Computed values

tetragonal SrTiO3, rhodium-on-titanium substitution (Rh_Ti), charge 0, spin 1/2, about C1 symmetry, nucleus: O with 1 Rh at 1.93 Å, 1 Ti at 2.02 Å and 3 Sr at 2.65 to 2.75 Å, 1.93 Å from the atom with the most spin; r²SCAN on HSE06 geometries (remark: some of the distortion may be the host's own); electric quadrupole interaction constant eQV_zz/h of O-17: -5.22 MHz; Voronoi atomic spin population ρ: 0.113 electrons
Si2N2O (Cmc21, #36), sinoite structure, axes c < b < a, in tension along [001], other stresses relaxed; PBEsol (remark: not checked against measurements); nominal tensile strain at the stress maximum: 21 %
AlH3(N(CH3)3) adsorbed on NiAl(110) terminated by both Al and Ni, precovered with 3.2 PF3 per square nanometre, 0.94 nm² cell; rev-vdW-DF2; minimum adsorbate–surface Al–Ni distance: 2.34 Å; shortest bond from adsorbate Al to surface Al: 2.62 Å; minimum adsorbate–surface H–Al distance: 1.82 Å; minimum adsorbate–surface H–Ni distance: 1.55 Å; Al-N bond length of the adsorbed species: 2.01 Å; C-N bond length of the adsorbed species: 1.49 Å
gas-phase ion-pair formation e⁻ + HfI(NMe2)3 → HfI(NMe2)2⁻ + NMe2⁺ (rearranged) + e⁻; r²SCAN-D4//ωB97X-D3(BJ) (remark: not checked against measurements); thermodynamic energy threshold E_thr at 0 K: 9.66 eV
amorphous InGaZnO4 (cooled at 3 K/ps), O atom (neighbours Ga at 1.81 Å (which has 4 O), Ga at 1.94 Å (5 O), In at 2.29 Å (6 O), In at 2.29 Å (6 O)), defect-free, quenched sample 8, 1 eV broadening, energy scale calibrated to ZnO's measured peak; r²SCAN with a full core hole (remark: not checked against measurements; a learned potential made the glass); absolute height of the 1st of 2 peaks in the oxygen K-edge absorption spectrum: 0.86 Mb; cross section at the 2nd of 2 maxima in the O K-edge NEXAFS: 1.01 Mb
adsorbate-free anatase TiO2(101), etch step *OH + *OH → *O + H2O(g) (H2O forming from OH and a neighbouring OH; once the site has reacted with 2 HBr), 1.16 nm² cell; RPBE//r²SCAN+rVV10 (remark: not checked against measurements; the initial surface may have a lower form); energy change on reaction to the separated products: 0.58 eV; reaction energy to the adsorbed products, before desorption: 0.38 eV
polar o-phase (Pca21) Hf0.5Zr0.5O2 (001) film with 6 layers of metal ions and vacuum on both sides, polar axis c, Hf and Zr in alternate planes, 1×2 cell, with 2 × (OH⁻ added on the positive face and H⁺ added on the negative face), doped with 1 La for Hf and 1 F for O per 53 Å² cell, dopants in the middle layers; LDA on r²SCAN+rVV10 geometries (remark: not checked against measurements; includes a lasting rearrangement of the host; includes a rearrangement of a face); La doping energy relative to hexagonal La2O3 and HF as reactants and monoclinic HfO2 and H2O as products: -1.065 eV per La
bare AlN(10-10) surface, band of the antisymmetric Al-N stretch of N bonded to three Al and Si (mixed with the Si-C stretch of CH3 bonded to Al and Si; the lower in wavenumber of 2 such; one mode per cell) at the reacting site after the step SiMe3(NMe2) → SiMe3* + NMe2*, 0.9 nm² cell; rev-vdW-DF2 (remark: the product may have lower forms); mean internuclear distance r of the bonds taking part in the stretch: 1.957 Å
the reaction SiH3Cl* → SiH3* + Cl* on Si-terminated C54-TiSi2(111) precovered with 3.9 (Cp) per nm², 1.82 nm² cell; harmonic transition-state theory on RPBE//rev-vdW-DF2 (remark: the layer has a lower arrangement that the search missed; the surface itself rearranges; DFT didn't follow the whole path); log10 of the reactive uptake coefficient at 300 °C, excluding site blocking by the layer: -19.6
In-Ga-O in the amorphous phase (In:Ga at. ratio 2:1), O atom (bonded to 3 In and 1 Ga at 1.87 to 2.30 Å), defect-free, quenched sample 7; r²SCAN with semicore states (remark: such values missed their lab check; a learned potential made the glass); nuclear quadrupole coupling constant C_Q of ¹⁷O: 3.63 MHz
2H-WS2, carbon–carbon complex (C_S–C_S), 2H polytype, at the measured lattice, charge -2, D3h symmetry, local vibrational mode: the highest of 5, shared by the defect's C and C, 2-fold degenerate; r2SCAN; harm. freq.: 730 cm-1; harmonic wavenumber for ¹²C → ¹³C isotopic substitution at both C sites of the defect: 703 cm-1
single-layer GaSe covered by an antiparallel CdCl2 monolayer in the AbbA BaC arrangement, sites lettered from the bottom, anions in capitals, strained to a common lattice; optB86b-vdW (remark: not checked against measurements); VBM relative to the vacuum level above: -5.910 eV; conduction band edge Ec relative to the vacuum level on the upper side: -4.259 eV
gas-phase protolysis Mo((CH3)3CN)2(N(CH3)2)2 + N2H4 → Mo((CH3)3CN)2(N(CH3)2)(NH2NH) + HN(CH3)2; ωB97X-D3(BJ); Mo-N bond length in the first product (bond formed by the reaction): 1.96 Å; Mo-N Mayer BO (bond formed, product 1): 1.03; Hirshfeld charge of Mo in the first product: 0.75 e; length of the newly formed H–N bond in the second product: 1.01 Å; Mayer bond index for the H-N bond formed in the second product: 0.98
elementary step H2O* + Cl* ⟶ HCl* + OH* on Cl-precovered Ir(111) at 7.8 Cl per nm², 1.03 nm² cell; optB88-vdW//rev-vdW-DF2 (remark: the same calculation in rev-vdW-DF2 missed its lab check on clean surfaces' barriers; the barrier may be too high, as the path starts above the reactants' lowest state; the search may have missed a lower arrangement of the layer; it binds differently on the clean surface); transition-state energy relative to that on the clean surface, both referenced to the gas phase: 0.33 eV
elementary step SiH2Cl2* → SiH2Cl* + Cl* on the Si termination of Mo3Si(110) at 5.9 nm⁻² I precoverage, 1.35 nm² cell; harmonic transition-state theory on rev-vdW-DF2 (remark: this method missed its lab check on clean surfaces' barriers; the saddle has no imaginary mode on a rigid slab; the layer rearranges into a higher form than its reference, and a lower one may exist; DFT didn't follow the whole path); log10 of the reverse rate constant in s⁻¹ at 300 °C, per site at unit coverages: 7.6
In-Ga-O in the amorphous phase (In:Ga at. ratio 3:1), In atom (with a share of the trapped electrons; neighbours O at 2.09, 2.22, 2.27 and 2.29 Å; nearest metal In at 2.86 Å; 2.52 Å from the defect) at interstitial H (charge -1; as a hydroxyl; nearest metals In at 2.5 Å, In at 2.6 Å, In at 2.8 Å, In at 3.0 Å and In at 3.3 Å); r2SCAN (remark: not checked against measurements; a learned potential made the glass; it may ionize in a larger cell; metals trap two of the electrons, and in HSE06 such forms are almost never as stable as charge +1; without the cell's charged background, about 0.2 eV higher per unit of positive charge; with the core hole its sign may differ); initial-state indium 1s core-electron binding energy minus its mean value in the film without defects: 0.35 eV; initial-state chemical shift of the In 1s XPS binding energy from the same atom's defect-free value: 0.11 eV
clean Re(0001), ordered monolayer of the phosphonic acid C6H7O3P (R-PO(OH)2 → RPO3H* + ½ H2, R = phenyl), 3.81 molecules per nm², 2 per cell; rev-vdW-DF2 (remark: not checked against measurements); grafting energy per molecule from the vapour onto the ungrafted surface (favourable when negative): -2.58 eV; reaction energy per unit area relative to the uncoated surface and gas-phase molecules (negative = favorable): -9.9 eV/nm²; work function of the bare surface: 5.27 eV
β-Si3N4(0001) with 6.0 NH2/nm² and 6.0 NH/nm², band of the antisymmetric Si-N stretch of NH bonded to two Si (2 modes per cell) at the reacting site after the step N-H* + HfI4 → N-HfI3* + HI, 1.5 nm² cell; PBEsol (remark: the product may have lower forms); mean internuclear distance r of the bonds taking part in the stretch: 1.716 Å
amorphous Ga-Zn oxide (Ga:Zn = 2:1), O atom (bonded to 2 Ga and 1 Zn; 3.35 Å from the defect) at an O vacancy holding one H (charge -1; as H on metal; the missing O was bonded to 3 Ga; nearest metals Ga at 1.6 Å, Ga at 1.7 Å, Ga at 2.2 Å, Zn at 3.3 Å and Ga at 3.5 Å); r2SCAN (remark: such values missed their lab check; a learned potential made the glass; metals trap two of the electrons); nuclear quadrupole coupling constant C_Q of ¹⁷O: 5.44 MHz; ηQ: 0.10
interstitial Cl in amorphous In-Ga-Zn oxide (In:Ga:Zn = 5:1:6), mean over sites, Fermi level at the conduction band minimum, against ½Cl2; DD-PBE0 (remark: a learned potential made the glass; not checked against measurements); formation energy of the defect in the -1 charge state: -0.89 eV
the reaction Mo((CH3)3CN)2(N(CH3)2)2* → Mo(CH3C(CH2)(CH3)N)((CH3)3CN)(N(CH3)2)2* + H* on Mo(321) precovered with 7.8 O per nm², 1.67 nm² cell; RPBE//rev-vdW-DF2 (remark: the layer rearranges into a higher form than its reference, and a lower one may exist); transition-state level on the energy profile, with the gas-phase reactant as zero: 2.44 eV; transition-state energy relative to that on the clean surface, both referenced to the gas phase: 2.59 eV
hydroxylated (-111) face of monoclinic-phase HfO2 bearing 2.3 terminal and 2.3 bridging OH groups per square nanometer, Ir atom (in C10H14IrO4; bonded to 4 O, and to 2 O of the surface) of the adsorbed product of the step O-H* + Ir(acac)3 → O-Ir(acac)2* + Hacac, coverage 0.76 per nm²; r²SCAN on r²SCAN+rVV10 geometries (remark: the product may have lower forms); Q_Bader of Ir (ground state): 1.52 e; Bader charge of Ir with the core hole (hole charge included): 1.51 e; extra electrons in the adsorbate's Bader volumes with the core hole relative to the ground state (overestimate of charge transfer): 0.34
gas-phase reaction between SiH3N(CH3)2 and NH2 yielding SiH3N(CH2)(CH3) and NH3 by abstraction; PBE0-D3(BJ)//ωB97X-D3(BJ); molar reaction enthalpy ΔrH at T = 298 K: -65.9 kJ/mol
4H-SiC (P63mc), B on C's site next to interstitial F, 4H polytype, charge -1, spin 1/2, on the quasi-cubic site of C, about Cs symmetry, nucleus: Si with 3 C at 1.87 to 1.90 Å and 1 B at 1.91 Å, 1.91 Å from the atom with the most spin; HSE06 (remark: this charge is never the stable one); Voronoi atomic spin population ρ: 0.046 electrons; s-projected spin magnetization within the atom's PAW sphere: 0.003 electrons; p-orbital spin population in the atom's PAW sphere: 0.017 electrons; d-orbital spin population in the atom's PAW sphere: 0.011 electrons
Ta5N6 (P63/mcm, #193), interstitial iron atom (Fe_i); PBEsol on r²SCAN geometries (remark: not checked against measurements); dissolution energy of Fe, referenced to bulk Fe: 2.56 eV
an extra Na atom in amorphous GeSe, charge +1, mean over cells; r2SCAN (remark: not checked against measurements; a learned potential made the glass); energy barrier to migrate 10 Å from the most stable site: 0.74 eV
N on O's site near the interface of amorphous Al2O3 on amorphous InGa3Zn2O8, 5.2 Å into the amorphous Al2O3 from interface 1, at a site bonded to 4 Al, Fermi level at the VBM of amorphous InGa3Zn2O8, against N2 molecules and O2 molecules; r2SCAN (remark: one site in one model; includes a wider rearrangement of the stack; not converged with the cell's size; not checked against measurements); formation energy, charge state +5: 2.53 eV; formation energy, charge state +4: 2.70 eV
8-formula-unit SrZrO3 perovskite supercell with 1 Mg substituted for Zr and 2 La for Sr, lowest arrangement found, stress-free, space group P1, pseudocubic axes a ≤ b ≤ c; PBEsol (remark: not checked against measurements; includes local shifts around the defects); mean polar off-centring of zirconium along the a axis: 0.001 Å; b component of the average Zr polar displacement: 0.010 Å; mean polar off-centring of zirconium along the c axis: 0.011 Å
OH⁻-driven cleavage of the Si-O linkage of Si(OH)3-OH in water, 1 further explicit water, etchant at 1 mol/L, associative path; r²SCAN-D4/SMD//B3LYP-D4 (remark: this method missed its lab check; with so few waters the separated reactants lie too high, so the etchant seems too reactive); ΔG of the reactant complex vs. separated reactants (25 °C): -31.7 kJ/mol; G_rel of the Si–O bond-forming, H-transfer transition state TS1 (25 °C, zero at separated reactants): 17.4 kJ/mol; G(adduct intermediate) − G(separated reactants) at 25 °C: -12.8 kJ/mol; ΔG_TS2 (Si-O breaking + H transfer, T = 25 °C, relative to the free reactants): 17.1 kJ/mol; product-complex free energy at 25 °C, referenced to the free reactants: -30.6 kJ/mol
a-In–Ga–Zn–O with cation ratio In:Ga:Zn = 3:1:1, In atom (bonded to 6 O; 3.57 Å from the defect) at interstitial H (charge -1; as H on metal; nearest metals Zn at 1.6 Å, Ga at 1.8 Å, In at 3.1 Å, In at 3.3 Å and In at 3.3 Å); LAK on r²SCAN geometries (remark: such values missed their lab check, which had only other elements; a learned potential made the glass; usually not the lowest form at this charge); C_Q(¹¹⁵In): -131 MHz
As vacancy decorated with 2 H near the interface of Al2O3 on an As-terminated In0.5Ga0.5As(001) substrate, 1.1 Å into the In0.5Ga0.5As from interface 1, the upper As-terminated (001) face of In0.5Ga0.5As against Al2O3; r2SCAN (remark: one site in one model; this method missed its lab check); Ga-H bond length, charge state +1: 1.585 Å; gallium–hydrogen harmonic stretching wavenumber, charge state +1: 1777 cm-1; anharmonic Ga-H stretch LVM frequency, charge state +1: 1704 cm-1; harmonic Ga–²H stretching frequency, charge state +1: 1266 cm-1; anharmonic Ga-D stretch wavenumber at charge state +1: 1229 cm-1
extra Ru atom in OSG (SiCOH) in which one quarter of the bridges are CH2, charge 0, mean over cells; r2SCAN (remark: the glass is a bond-switching model); atoms-in-molecules charge of Ru at the migration TS: 0.29 e; E_strain of the glass (transition state of migration): 2.73 eV